Q: What does r²SCAN+rVV10 give for ThCI3 [C2/m]?
A: The formation energy is -0.91 eV per atom.